Calculated properties

With HISS, we obtain for V_O near the orthorhombic HfO2(100)/amorphous Al2O3 interface (distance into orthorhombic HfO2 from interface 2: 5.8 Å, site with 3 Hf bonds) (remark: one site in one model; the same calculation in HSE06 missed its lab check) a (+2/+1) charge transition level above the VBM of orthorhombic HfO2 of 4.29 eV, a (+1/0) charge transition level above the VBM of orthorhombic HfO2 of 4.80 eV and a (0/-2) charge transition level above the VBM of orthorhombic HfO2 of 6.17 eV.

Calculations on an O vacancy near the interface of orthorhombic HfO2(100) on amorphous SiO2 (3.0 Å into the orthorhombic HfO2 from interface 1, at a site bonded to 4 Hf) with TASK (remark: one site in one model; a metastable level in HSE06; the same calculation in HSE06 missed its lab check) yield a (0/-1) charge transition level above the VBM of orthorhombic HfO2 of 5.08 eV and a (-1/-2) charge transition level above the VBM of orthorhombic HfO2 of 4.88 eV.